Computed values

MnBi2Te4, 2D sheet, +1% biaxial strain in its plane | DFT (PBE) | magnetic moment: 0.71 μB/atom
Pb2SnGeF8 [P4mm], on the lattice of Ca2SnGeF8 | DFT (LDA) | calculated smallest direct gap: 3.245 eV